Calculated properties

| compound | symmetry | case | method | remark | result |
|---|---|---|---|---|---|
| bare monoclinic ZrO2(-111) | - | ordered monolayer of the carboxylic acid C7H5F9O2 (R-COOH → RCOO* + H*, R = 1H,1H,2H,2H-perfluorohexyl, H* on a surface anion) | BEEF-vdW on rev-vdW-DF2 geometries | not checked against measurements; a small difference, which magnifies errors | incremental reaction energy per added molecule (2.25 → 3.38 nm⁻², negative if exothermic) -2.1 eV |
| Rh | Fm-3m | cleavage through a sheet of interstitial H in the (111) plane, 31.98 H per nm² or 2 per primitive cell of the plane, neutral cell, cut between atomic planes 2.19 Å apart | PBEsol on rescaled r²SCAN geometries | not checked against measurements; the guests' form in the crystal is probably only metastable | rigid ΔW_sep per H atom (doped minus pure crystal) -0.36 eV; ideal cleavage strength (rigid separation, estimated at the opening where the r2SCAN stress peaks) 25.8 GPa; relative change in peak traction compared with the pure crystal, estimated at the r2SCAN peak opening -31.6 % |
| aqueous cleavage of the Si-As bond of SiF3-AsH2 (a cluster model of arsenic-doped silicon) by water | - | 3 additional explicit water molecules, pure water, associative mechanism | PBE0-D3(BJ)/SMD//B3LYP-D4 | this method missed its lab check; in ωB97M-V/SMD it lies below a neighboring minimum, so is no barrier from that side | Gibbs energy of activation Δ‡G for TS1 measured from the isolated reactants (formation of the Si-O bond, 25 °C) 30.7 kJ/mol; free energy of the hydrogen-transfer transition state TS2 with respect to the isolated reactants at 25 °C 14.8 kJ/mol |
| formation of HCl and Si(OH)₄ from HOCl and SiH(OH)₃ in aqueous solution | - | in pure water, 1 M undissociated molecules, continuum solvation only | PBE0-D3(BJ)/SMD//B3LYP-D4 | checked against only a few measurements | free energy of reaction ΔGr (T = 25 °C) -356.6 kJ/mol |
| chlorinated α-Al2O3(0001), with 5.1 terminal Cl and 5.1 bridging OH per nm² | - | surface O atom (bonded to 3 Al, and to Si of the adsorbate; 2.7 Å below the adsorbate-free surface's top heavy atom; one of 3 alike) beside the adsorbed product of the step O-H* + SiH3(NiPr2) → O-SiH3* + HNiPr2, coverage 0.73 per nm² | HSE06 ΔSCF on r²SCAN+rVV10 geometries | its lab check passed, but had no case like this; the product may have lower forms | O 1s binding energy (referenced to the vacuum level of the adsorbate-free surface, calibrated to one measured line) 538.67 eV; XPS chemical shift of O 1s from the substrate component 0.60 eV |
| a regular Ge-Ge bond near the interface of nitrided GeO2 on Ge(001) | - | 1.1 Å into the Ge from interface 2, at a site bonded to 3 Ge + 1 N | r2SCAN | one site in one model; shallow levels aren't counted | thermodynamically stable charge state across the entire band gap of Ge 0.00 e |
| gas-phase oxidative addition Ru(CH3)Cp(CO) + CH4 → RuH(CH3)2Cp(CO) | - | - | PW6B95-D3(BJ)//ωB97X-D3(BJ) | the same calculation in ωB97M-V missed its lab check on transition metals' reaction enthalpies; a species has a lower, rearranged form; the path may end in a higher isomer of the product | enthalpy of reaction at 298 K 14.4 kJ/mol |
| In dangling bond (backed by two P and one O) with Si in place of the In near the interface of Al2O3 on In-terminated InP(001) | - | 0.3 Å inside InP from interface 2, where its bottom cation-terminated (001) surface meets Al₂O₃ | TASK | one site in one model; shallow levels aren't counted; the defect moves or rebonds away from this site | equilibrium charge state with EF = E_VBM of InP 2 e; q(EF = E_CBM), InP 1 e |
| Cl-doped amorphous In-Ga-O (one Cl_O, In:Ga = 1:1) | - | - | HSE06 | a learned potential made the glass; not checked against measurements; the sites that gave a value needn't be typical | standard deviation over sites of the Fermi level, counted upwards from the conduction band minimum, at which the ion takes two electrons and parts into a neutral O vacancy and a distant ion (charge +1) 0.38 eV |
| GaP | F-43m | Si on Ga's site at the Ga core of the 90° Shockley partial, Burgers vector 1/6⟨112⟩, line along ⟨110⟩, glide plane (111), core structure: glide set, with the double-period reconstruction, one defect per 15.4 Å of line | r2SCAN | - | distance between silicon and its closest atom in the bulk, charge +1 2.29 Å; q_Löwdin(Si), bulk, defect charge +1 0.47 e |
| V_N + 2F defect close to the interface of Si₃N₄ on the polar faces of GaN | - | 1.4 Å deep in a-Si₃N₄ on N-face GaN (0001̄), interface 2 | r2SCAN | one site in one model; not checked against measurements | reaction energy ΔE of passivation by atom exchange with F₂ molecules, for a Fermi level in the middle of the GaN band gap (ΔE < 0 if exothermic) -7.93 eV; passivation reaction energy (negative if exothermic) from 2 HF, releasing H2 (Fermi level at mid-gap of GaN) -2.30 eV |
| alpha-cristobalite SiO₂ (101) surface carrying 4.9 × 10¹⁴ single silanols/cm² | - | band of the Al-C stretch of CH3 bonded to Al (mixed with the antisymmetric Al-O stretch of O bonded to two Al and C; one mode per cell) at the reacting site after the step O-SiMe3* + [AlMe2(OiPr)]2 → O-Al2Me3(OiPr)2* + SiMe4 (earlier: SiMe3(NMe2) binds at O-H and loses NMe2 as HNMe2), A_cell = 1.6 nm² | rev-vdW-DF2 | such values missed their lab check in r2SCAN+rVV10; the product may have lower forms; less sure, as it couples to atoms that were held | harmonic vibrational frequency 688 1/cm |
| wurtzite aluminum nitride | P6₃mc, no. 186 | boron-calcium pair (B_Al–Ca_Al), charge -1, Cs symmetry, local vibrational mode: the 2nd highest of 3 | r2SCAN | may lie within the host's longitudinal optical band | Δω_harm (¹¹B→¹⁰B at defect B) 18.5 1/cm |
| the aqueous cleavage of the Si-N bond of Si(NHSiH3)(OH)2-NHSiH3 (a cluster model of silicon nitride) by OH⁻ with N(CH3)4⁺ | - | 3 further explicit waters, etchant at 1 mol/L, its parts already together, associative path | ωB97M-V/SMD//B3LYP-D4 | this method missed its lab check; the change with temperature is unreliable; ωB97M-V's Si-N barriers are far below those from measured etch rates | activation free energy at 80 °C (largest rise from the reactants or any earlier minimum) 60.9 kJ/mol; per-bond log10 TST rate (rate in s⁻¹) for 1 M preassociated etchant at T = 80 °C 3.9 |
| non-crystalline In–Ga–Zn oxide with [In]:[Ga]:[Zn] = 2:1:2 | - | In atom (bonded to 4 O and 1 H; to 5 O without the defect; 1.89 Å from the defect) at interstitial H (charge -1; as H on metal; nearest metals Zn at 1.6 Å, In at 1.9 Å, Ga at 3.4 Å, Zn at 3.5 Å and Zn at 3.5 Å) | HSE06 on r²SCAN geometries | such values missed their lab check, which had only other elements; a learned potential made the glass; usually not the lowest form at this charge | nuclear quadrupole interaction constant C_Q(¹¹⁵In) -223 MHz |
| SiO₂ on 4H-SiC(0001) and (000-1) | - | C atom (bonded to 4 Si at 1.83 to 2.18 Å; 3.1 Å from the defect's centre; 1.3 Å into the 4H-SiC from the interface at the Si face (0001) of 4H-SiC) at a C vacancy (charge -2; 3.8 Å into the 4H-SiC from the interface at the Si face (0001) of 4H-SiC) in a stack | HSE06 | one small model of the interface | net charge on C from ground-state IAO population analysis -1.07 e |
| non-crystalline In–Ga–Zn oxide with [In]:[Ga]:[Zn] = 2:1:3 | - | Ga atom (bonded to 4 O; 3.74 Å from the defect) at an O vacancy (charge +2; the missing O was bonded to 2 In and 1 Zn; nearest metals Zn at 2.3 Å, In at 2.3 Å, In at 2.8 Å, In at 3.1 Å and In at 3.2 Å) | r2SCAN | not checked against measurements; a learned potential made the glass; without the cell's charged background, about 0.2 eV higher per unit of positive charge; with the core hole its sign may differ | initial-state Ga 1s core-level binding energy shift relative to the Ga average in the defect-free film 0.21 eV; Ga 1s binding energy shift in the initial-state approximation, relative to the same atom without the defect 0.17 eV |
| reaction Ru(dmbd)(CO)3* → Ru(dmbd)(CO)2* + CO* on Ru(10-15) precovered with 1.2 dmbd per nm² | - | 1.69 nm² cell, dmbd: 2,3-dimethylbutadiene | harmonic transition-state theory on rev-vdW-DF2 | this method missed its lab check on clean surfaces' barriers; only an estimate, as no saddle converged; may be too fast, as any rise to the separated fragments isn't counted | log10 of the reactive sticking coefficient at 300 °C, neglecting site blocking by the layer 0.0 |
| non-crystalline In–Ga–Zn oxide with [In]:[Ga]:[Zn] = 3:2:1 | - | In atom (bonded to 5 O; 3.07 Å from the defect) at interstitial H (charge -1; as a hydroxyl; nearest metals In at 2.4 Å, Zn at 2.4 Å, In at 2.5 Å, Ga at 2.6 Å and In at 3.1 Å) | HSE06 on r²SCAN geometries | such values missed their lab check, which had only other elements; a learned potential made the glass; metals trap two of the electrons, and in HSE06 such forms are almost never as stable as charge +1 | nuclear quadrupole interaction constant C_Q(¹¹⁵In) -123 MHz |
| hafnium diboride (HfB₂) | P6/mmm, no. 191 | AlB₂-type, uniaxial tension along [0001], other stress components relaxed | r2SCAN | - | minimum Hf–B distance at maximum stress among atoms that are neighbors in the unstrained crystal 2.9 Å; length of the longest original Hf–B bond at the stress maximum 2.90 Å; minimum B–B distance at maximum stress among atoms that are neighbors in the unstrained crystal 1.75 Å; longest B–B bond length at peak stress (bonds as defined in the unstrained crystal) 1.75 Å |
| platinum dialuminide (PtAl₂) | Fm3̄m, no. 225 | freestanding (110) thin film (t = 1.88 nm), number of atomic layers N = 9 | RPBE on rescaled r²SCAN geometries | not checked against measurements | energy per atom relative to the bulk crystal at 0 K 0.141 eV atom⁻¹; excess energy normalized by the nominal surface area at 0 K 1.21 J m-2 |
| tantalum nitride (TaN) | P6̄2m, no. 189 | boron interstitial (Bᵢ), most stable site, B taken from α-rhombohedral B | RPBE on rescaled r²SCAN geometries | not checked against measurements | heat of solution without zero-point correction 3.09 eV |
| the gas-phase ion-pair formation e⁻ + Sb(NEtMe)2(OH) → Sb(NEtMe)2⁺ + OH⁻ + e⁻ | - | - | ωB97M-V//ωB97X-D3(BJ) | not checked against measurements | thermochemical threshold at 0 K 7.91 eV |
| amorphous In-Ga-O with In:Ga = 1:5 | - | Ga atom (bonded to 4 O; 2.89 Å from the defect) at an O vacancy holding one H (charge -1; as H on metal; the missing O was bonded to 1 In and 2 Ga; nearest metals Ga at 1.6 Å, In at 1.7 Å, Ga at 2.2 Å, Ga at 3.3 Å and In at 3.4 Å) | HSE06 on r²SCAN geometries | such values missed their lab check; a learned potential made the glass; metals trap two of the electrons, and in HSE06 such forms are almost never as stable as charge +1; includes a lasting rearrangement of the glass | C_Q(⁷¹Ga) 7.6 MHz |
| silicon vacancy near the interface of silicon pseudomorphic to Si₀.₇₅Ge₀.₂₅(001) | - | 7.6 Å from interface 1 on the Si₀.₇₅Ge₀.₂₅ side, at a site with 1 Ge and 3 Si nearest neighbours | HSE06 | one site in one model | net spin magnetic moment in charge state +1 1 μ_B; shortest Si–Ge separation across the vacancy, charge state +1 3.06 Å; largest local magnetic moment by Hirshfeld analysis, on Si, charge state +1 0.45 μ_B |
| 4H-SiC | P63mc | B on C's site next to Cl on C's site, 4H polytype, charge -1, spin 1/2, on the hexagonal site of C and the quasi-cubic site of C, about C1 symmetry, nucleus: Si with 4 C at 1.89 to 1.90 Å and 1 Si at 2.64 Å, 2.64 Å from the atom with the most spin | PBEsol on HSE06 geometries | - | Voronoi atomic spin population ρ 0.054 electrons |
| polar orthorhombic (Pca21) ZrO2 with Sn on 6.25% of the cation sites | - | (111) film at +2% biaxial strain, one quasi-random Zr30Sn2O64 cell, uniform polarization reversal with the polar and spacer layers swapping roles | r²SCAN+rVV10 | not checked against measurements | energy of the switched state relative to the initial state, with the dopant sites unchanged 0.0 meV per formula unit; spontaneous polarization Ps (half the switched charge along c) 43.1 μC/cm²; spontaneous polarization along the film normal 24.6 μC/cm² |
| gaseous C(OH)2 | - | name: dihydroxocarbon | binary-encounter-Bethe (BEB) theory on G0W0 levels//ωB97X-D3(BJ) | not checked against measurements | electron-impact total ionization cross section (TICS) at 70 eV 5.62 Å²; electron-impact total ionization cross section (TICS) at 100 eV 5.73 Å²; electron-impact total ionization cross section (TICS) at 200 eV 4.88 Å²; electron-impact total ionization cross section (TICS) at 500 eV 3.03 Å²; electron-impact total ionization cross section (TICS) at 1000 eV 1.88 Å² |
| rhombohedral YOF | R-3m | interstitial Pt | G0W0 from r²SCAN + r²SCAN relaxation energies | a lower state may be missing; spin-orbit coupling matters here, and is left out; less sure for a partly filled d or f shell; the host's gap may be too narrow; not converged with the cell's size; not checked against measurements | transition level (+2/0) above Ev 3.32 eV |
| gaseous CrO2(NEtMe)2 | - | name: bis(ethylmethylamido)dioxochromium | r²SCAN-D4//ωB97X-D3(BJ) | not checked against measurements; the double hybrid and the other functionals disagree | vertical ionization energy 7.53 eV; adiabatic ionization potential 7.23 eV; vertical electron affinity 0.61 eV; AEA 1.60 eV; vertical detachment energy of the anion 1.96 eV |
| antipolar orthorhombic (Pbca) Hf0.5Zr0.5O2 with N on 3.12% of the anion sites and compensating vacancies on 1.56% of the O sites | - | clamped to the polar phase's (111) plane at +2% biaxial strain, in its own lowest orientation, one quasi-random Hf16Zr16O61N2 cell | PBEsol | not checked against measurements | shortest pseudocubic lattice parameter 5.071 Å; intermediate axis length of the pseudocubic unit cell 5.106 Å; longest edge of the pseudocubic cell 5.272 Å |
| clean GaAs(110) | - | reaction NH2N(CH3)2(g) → NH2* + N(CH3)2* (dissociative adsorption; NH2 goes to the As atom and N(CH3)2 to the Ga atom) at two bonded surface atoms (bare Ga and bare As), 1.35 nm² cell | HSE06-D3(BJ)//r²SCAN+rVV10 | r2SCAN+rVV10 missed its lab check on barriers; a spin crossing wasn't calculated | activation barrier from the adsorbed state 1.95 eV; energy of the transition state above the separated reactants 0.44 eV; reverse barrier height Eb,rev 1.68 eV |